{"formula": "ZrGeO4", "sg": "Cmmm", "case": "neutral Ge vacancy, 24-atom cell, from the pure elements", "xc": "PET-OMat-S+D3(BJ) (machine-learned potential)", "formation energy [eV]": 10.26}
{"formula": "W4Se5Te3", "sg": "P1", "case": "neutral Se-on-Te antisite (site 1 of 3), 24-atom cell, from the pure elements", "xc": "DFT (LDA)", "remark": "doubtful: it includes the strain energy of another functional's geometry", "formation energy [eV]": -0.57}
{"formula": "ZrTiAl2Sb2", "sg": "F222", "case": "neutral Ti-on-Sb antisite, 36-atom cell, from the pure elements", "xc": "DFT-PBE", "formation energy [eV]": 0.58}
{"formula": "hexagonal rhenium diboride", "case": "neutral B-on-Re antisite, 54-atom cell, Re-rich", "xc": "DFT-PBEsol", "formation energy [eV]": 6.48}
{"formula": "CdHgTe2", "sg": "R3m, no. 160", "case": "neutral Hg-on-Te antisite (next to 1 Cd and 3 Hg), 28-atom cell, from the pure elements", "xc": "WC", "remark": "doubtful: it includes the strain energy of another functional's geometry", "formation energy [eV]": 2.99}
{"formula": "NbAsP", "sg": "C2/m, no. 12", "case": "neutral As-on-Nb antisite, 36-atom cell, from the pure elements", "xc": "optB88-vdW", "remark": "doubtful: it includes the strain energy of another functional's geometry", "formation energy [eV]": 4.08}
{"formula": "Ge3Si3N8", "sg": "C2, no. 5", "case": "neutral N vacancy (site 4 of 4), 28-atom cell, from the pure elements", "xc": "PBE+D3(BJ)", "remark": "doubtful: it includes the strain energy of another functional's geometry", "formation energy [eV]": 3.23}
{"formula": "LiMg14Sn", "sg": "Amm2, no. 38", "case": "neutral Mg vacancy (site 6 of 7), 32-atom cell, from the pure elements", "xc": "PW91", "remark": "doubtful: it includes the strain energy of another functional's geometry", "formation energy [eV]": 0.55}